Computed values

N2H4(ads) → NH2NH(ads) + H(ads) on Ru(0001) at a NH precoverage of 5.9 nm⁻², A = 1.02 nm² by harmonic transition-state theory on optB88-vdW//rev-vdW-DF2 (remark: the same calculation in rev-vdW-DF2 missed its lab check on clean surfaces' barriers) => log10 of the forward rate constant in s⁻¹ at 200 °C 7.2, log10 of the forward rate constant in s⁻¹ at 300 °C 8.2, log10 of the forward rate constant in s⁻¹ at 400 °C 8.9, lg(k_rev/s⁻¹) at 300 °C, site-normalised, unit coverages 3.0
bare RuAl(110), C atom (bonded to H, N and C, and to Al and Ru of the surface) of intact adsorbed pyridine, coverage 1.00 per nm² by r²SCAN ΔSCF on r²SCAN+rVV10 geometries (remark: its lab check passed, but had no case like this) => Fermi-referenced C 1s XPS binding energy calibrated to a single measured peak 284.98 eV
gas-phase dissociation Hf(EtCp)(NMe2)⁺ (rearranged) → Hf(EtCp)⁺ + NMe2 by ωB97M-V//ωB97X-D3(BJ) (remark: not checked against measurements; a ground state's spin is unsure; spin-contaminated) => energy change on dissociation at 0 K 4.50 eV
fivefold-coordinated site on GaF3(01-12), reaction Ga(OCH3)* + 2 F* → Ga vacancy + GaF2(OCH3)(g) at a top Ga atom (originally bonded to 5 F), cell area 2.01 nm² by r²SCAN+rVV10 (remark: not checked against measurements) => etch product desorption energy 5.19 eV
bare α-Al2O3(0001) slab, ordered monolayer of the alcohol C10H5F17O (R-OH → RO* + H*, R = 1H,1H,2H,2H-perfluorodecyl, H* on a surface anion) by r²SCAN+rVV10 on rev-vdW-DF2 geometries (remark: not checked against measurements; a small difference, which magnifies errors) => reaction energy per additional molecule as coverage goes from 2.56 to 3.41 nm⁻² (negative if favourable) -2.5 eV
adsorbate-free Si(100) with buckled Si-Si dimers in a p(2×2) arrangement, surface Si atom (bonded to H and 3 Si; 0.2 Å below the adsorbate-free surface's top heavy atom) beside reacted SiH4 (split into SiH3 (on Si) and H (on Si)), adsorbed at a surface density of 0.85 × 10¹⁴ per cm² by r²SCAN ΔSCF on r²SCAN+rVV10 geometries (remark: its lab check passed, but had no case like this; other products may be lower) => Si 2p3/2 XPS binding energy referred to the vacuum level of the surface before adsorption and calibrated to a single measured peak 104.17 eV, Si 2p3/2 BE shift from the substrate signal -0.07 eV, initial-state contribution to the Si 2p3/2 core-level shift relative to the substrate peak -0.23 eV, Si 2p3/2 core-level shift from the substrate line (final-state part only) 0.16 eV
restructured a-SiO2 with OH groups after adsorption of 5.5 HF molecules per nm², reaction HF(g) → HF(surface, split or whole), cell area 1.45 nm² by (RPA+rSE)@PBEsol//r²SCAN+rVV10 (remark: not checked against measurements; a rebuilt layer, which a real surface needn't reach; one patch of a glass that a learned potential made) => mean differential reaction energy over the range from zero to this coverage -0.87 eV
SiH3SiH2SiH2 adsorbed on Si-terminated TaSi2(10-12) by r²SCAN+rVV10//rev-vdW-DF2 (remark: the same calculation in rev-vdW-DF2 missed its lab check; some starts fell apart, so it may be short-lived) => reaction energy of formation from gaseous SiH4 and gaseous H2 -1.74 eV
Sn-doped, O-deficient polar orthorhombic Pca2_1 ZrO2 with Sn on 6.25% of cation sites and uncompensated vacancies on 3.12% of O sites, relaxed lattice parameters and positions (zero stress), one Zr30Sn2O62 SQS, no configurational averaging by r²SCAN+rVV10 => average volume per cation 34.04 Å3, mean polar shift of the anions from ideal fluorite positions 0.275 Å
W2N (I41/amd), Al on N's site by r²SCAN (remark: not checked against measurements; the host's order may not be its lowest; the ideal crystal is unstable in this method) => solution energy of Al relative to bulk Al and N2 6.32 eV
gas-phase electron–GaCl2(OH2) collision process yielding the GaCl(OH2)⁺ fragment ion, a neutral Cl atom and 2 free electrons by r²SCAN-D4//ωB97X-D3(BJ) (remark: not checked against measurements) => thermochemical reaction threshold ΔE(0 K) 11.05 eV
Cu (Fm-3m, cubic), solute Si on the (111) surface, Si adatom bound to the {100}-microfaceted (A) step of unreconstructed (557), terrace width 12.4 Å, Si spacing 7.6 Å along the step by PBEsol => vertical distance above the unrelaxed step edge -0.24 Å, in-plane offset Δx from the unrelaxed step edge in the step-down direction 1.96 Å, shortest silicon-copper distance 2.33 Å